Compound; Space group; Case; Method; Remark; Ionization potential (IP) [eV]
Bi3 P1 S3; P2_1/m; (010) face, thickness t = 10.2 Å; PBEsol+D3(BJ); -; 4.8
TlHClBr; Cm; (010) surface, 15.0 Å film; HLE17; -; 7.3
tysonite-type BiF3; -; (0001) face, thickness t = 7.2 Å; HLE16; -; 10.5
Gd2O3; -; (0001) film, about 12 Å thick, with Se for the outermost O; LAK; -; 6.7
SrWO4; -; (010) film, about 12 Å thick (on the ordered crystal's own axes), with S for the outermost O; LDA; -; 6.5
Al1 B1 Cu2 S4; I-4; (100) face, thickness t = 12.7 Å; r2SCAN+rVV10; doubtful: the cells may differ in a second way, such as a distortion that only some of them made, so their differences needn't come from the stated change; 6.0
cadmium mercury sulfide (CdHgS2); P-4m2; (100) face, thickness t = 18.6 Å; r²SCAN; -; 6.0
calcium thallium iodide (CaTl2I4); C2/m; (100) face, thickness t = 19.6 Å; GGA-PBEsol; doubtful: the cells may differ in a second way, such as a distortion that only some of them made, so their differences needn't come from the stated change; 5.9
francium rubidium copper telluride (FrRbCu2Te2); Cm; (010) face, thickness t = 4.3 Å; GGA-PBEsol; -; 4.2
magnesium mercury iodide (MgHgI2); -; (11-20) slab, ~8 Å thick, indexed on the ordered crystal's axes, outermost I replaced by Br; r2SCAN+D3(BJ); -; 5.4
barium zinc chloride (BaZnCl4); Pbcn; (001) face, thickness t = 3.4 Å; GGA-PBEsol; -; 7.3
copper fluoride (CuF3); -; nanosheet; r²SCAN; -; 10.2
zinc titanium nitride (ZnTiN2); Pna2_1; (010) face, thickness t = 9.7 Å; r²SCAN; -; 4.6
Br1 Lu1 O1; -; nanosheet; r²SCAN; -; 7.5
rubidium potassium phosphide (RbK5P2); P3m1; (11-20) face, thickness t = 14.1 Å; GGA-PBEsol; -; 2.3
CsSrBiBr6; P312; (11-20) surface, 11.5 Å film; HSE06; -; 7.3
B2 O6 U1; -; neutral oxygen vacancy (next to 1 U) in a sheet, 27 atoms/cell; r²SCAN; doubtful; 5.7
RhTeBr; P21/m; sheet, 4 layers; HSE06+D3; -; 6.3
sodium silver thallium selenide (NaAg2TlSe2); P-3m1; (11-20) face, thickness t = 11.1 Å; WC; -; 4.6
yttrium niobium iridium antimonide (YNbIr2Sb2); Pmn2_1; (010) face, thickness t = 9.0 Å; GGA-PBEsol; -; 3.5
strontium gold arsenide (SrAuAs); I4_1md; (110) face, thickness t = 7.7 Å; HSE03; -; 4.0
Pt3 S4 Se1 Te1; R3; nanosheet, 2 layers thick; rVV10; doubtful; 4.8
InGaAsSb; Cm; (010) surface, 8.6 Å film; HSE06; -; 5.1
S3 Se3 Ti1 Zr2; Cm; nanosheet, 1L nanosheet; HSEsol; -; 6.2